rev-vdW-DF2 run on WMo3S2Se6 (P-6m2), Cl substituting for S, 1 in 6 finished: a = 3.270 Å, unit-cell parameter c = 25.73 Å, mean dopant–neighbour distance over the 3 closest atoms = 2.529 Å, ΔV_atom/V_atom = 0.007 %
DFT-r2SCAN run on tetragonal BaMoO4, In substitutional on Mo, 1 out of 4 finished: a = 5.710 Å, unit-cell parameter c = 12.69 Å, mean dopant–neighbour distance over the 4 closest atoms = 2.057 Å, ΔV_atom/V_atom = 2.808 %
DFT-PBEsol run on FeNi2S4 (No. 141) finished: a = 6.533 Å, unit-cell parameter c = 9.234 Å
DFT-HSE06 run on SrNiTeO6 (P312) finished: a = 4.995 Å, unit-cell parameter c = 5.460 Å, mass density = 5.207 g/cc, nearest-neighbor distance averaged over all atoms = 1.941 Å, shortest interatomic distance = 1.861 Å
DFT-r2SCAN run on Na2BiSbO4 (No. 5) finished: a = 7.498 Å, unit-cell edge length b = 7.382 Å, unit-cell parameter c = 5.722 Å
DFT-r2SCAN run on Zr2TiS3Se3, sheet finished: a = 3.674 Å, unit-cell edge length b = 19.07 Å, vertical distance between the top and bottom atoms = 3.226 Å
DFT-PBEsol run on BaCdOS, (11-20) film, roughly 8 angstroms thick, using the ordered phase's crystallographic axes finished: a = 7.228 Å, unit-cell edge length b = 12.24 Å, nearest-neighbor distance averaged over all atoms = 2.262 Å, vertical distance between the top and bottom atoms = 6.415 Å
DFT-r2SCAN run on W3GeSi5 (No. 42), In substitutional on Si (next to 1 Ge, 4 Si and 5 W), 1 out of 15 finished: a = 4.597 Å, unit-cell edge length b = 13.79 Å, unit-cell parameter c = 7.962 Å, mean dopant–neighbour distance over the 10 closest atoms = 2.718 Å, ΔV_atom/V_atom = 2.490 %